| formula | case | method | remark | result |
|---|---|---|---|---|
| wet-etch step in which HBr in water breaks the In-O bond of the In<sub>2</sub>O<sub>3</sub> cluster model In(OH)<sub>2</sub>(H<sub>2</sub>O)-OIn(OH)<sub>2</sub>(H<sub>2</sub>O) | route starting with metal binding of the new group, in 1 M pre-associated etchant with 3 extra explicit solvent waters | LC-ωPBE-D3(BJ)/SMD//B3LYP-D4 | this method missed its lab check; a structure keeps a stray imaginary mode; includes the metal's uptake of water; the metal may hold too few waters; forms with a further bridge, which can be much lower, were left out | G<sub>rel</sub> of the intermediate after coordination of a new non-water ligand to the metal and before bond cleavage (25 °C, reference: separated reactants) -114.1 kJ/mol |
| aqueous reaction of water with the SiGe model cluster Ge(SiH<sub>3</sub>)<sub>2</sub>F-SiH<sub>3</sub> that breaks the Ge–Si bond | in neat water with 3 additional explicit waters, associative route | LC-ωPBE-D3(BJ)/SMD//B3LYP-D4 | this method missed its lab check; a structure keeps a stray imaginary mode | Gibbs energy of the addition intermediate at 25 °C measured from the isolated reactants 13.6 kJ/mol |
| wet-etch step in which HCl in water breaks the Si-O bond of the SiO<sub>2</sub> cluster model Si(OH)<sub>3</sub>-OSiH<sub>3</sub> | reactants plus 3 explicit H2O, preformed etchant complex conc. 1 M, associative mechanism | PBE0-D3(BJ)/SMD//B3LYP-D4 | this method missed its lab check; a structure keeps a stray imaginary mode | Gibbs energy of the addition intermediate at 25 °C measured from the isolated reactants 78.6 kJ/mol |
| bond-cleaving attack of H<sub>3</sub>PO<sub>4</sub> on the Si–O bond of the Si cluster model SiH<sub>2</sub>(SiH<sub>3</sub>)-OH in water | associative pathway, 3 additional explicit waters, etchant concentration 1 mol/L | PBE0-D3(BJ)/SMD//B3LYP-D4 | this method missed its lab check; a structure keeps a stray imaginary mode | Gibbs energy of the addition intermediate at 25 °C measured from the isolated reactants 30.7 kJ/mol |
| reaction in which H<sub>2</sub>SO<sub>5</sub> oxidizes the Si-Si bond of the silicon model cluster Si(SiH<sub>3</sub>)F<sub>2</sub>-SiH<sub>3</sub> in water | 3 additional explicit water molecules, 1 M preassociated etchant, stepwise oxidation | ωB97M-V/C-PCM//B3LYP-D4 | this method missed its lab check | Gibbs energy of the addition intermediate at 25 °C measured from the isolated reactants 80.5 kJ/mol; Gibbs free energy of TS2 (Si–O formation, Si–Si and O–O cleavage, H transfer) relative to the separated reactants at 25 °C 95.3 kJ/mol; relative Gibbs energy of the post-reaction complex (25 °C, separated reactants as zero) -530.4 kJ/mol |
| B–O bond breaking by HF<sub>2</sub>⁻(aq) in the BF<sub>2</sub>-OSi(OH)<sub>3</sub> cluster model of borosilicate glass | associative pathway, 3 additional explicit waters, etchant concentration 1 mol/L | LC-ωPBE-D3(BJ)/SMD//B3LYP-D4 | this method missed its lab check | Gibbs energy of the addition intermediate at 25 °C measured from the isolated reactants -64.8 kJ/mol; relative Gibbs energy of the post-reaction complex (25 °C, separated reactants as zero) -76.4 kJ/mol |
| Si–O bond scission in Si(CH<sub>3</sub>)<sub>2</sub>F-OSiH<sub>3</sub>, a molecular model of low-k organosilicate glass, via acidic hydrolysis with H<sub>3</sub>O⁺ in water | associative pathway, 3 additional explicit waters, etchant concentration 1 mol/L | PBE0-D3(BJ)/SMD//B3LYP-D4 | this method missed its lab check; a structure keeps a stray imaginary mode; probably too high, as the hydronium must stay beside the bond | Gibbs energy of the addition intermediate at 25 °C measured from the isolated reactants 84.8 kJ/mol; Gibbs energy of the Si–O cleavage transition state (TS2) at 25 °C measured from the reactants at infinite separation 85.2 kJ/mol |
| aqueous cleavage of the Si-Si bond of SiH-Si at a corner of a ten-atom cage cut from silicon and capped with H, as on a (111) face (a cluster model of silicon) by HF | associative pathway, 3 additional explicit waters, etchant concentration 1 mol/L | r2SCAN-D4/SMD//B3LYP-D4 | this method missed its lab check; a structure keeps a stray imaginary mode | Gibbs energy of the addition intermediate at 25 °C measured from the isolated reactants 81.3 kJ/mol |